We ran dielectric-dependent range-separated hybrid r2SCAN on S_ad on free-standing puckered single-layer SnS (remark: one charge is never the lowest in HSE06 (negative U); such values missed their lab check) and found that its ε(+/0) − E_v is 0.46 eV, its E_c − ε(+/0) is 2.63 eV, its absolute (+1/0) transition level (vacuum level = 0) is -5.21 eV, its ε(0/-) − E_v is 2.28 eV, its E_c − ε(0/-) is 0.80 eV and its absolute (0/-1) transition level (vacuum level = 0) is -3.39 eV.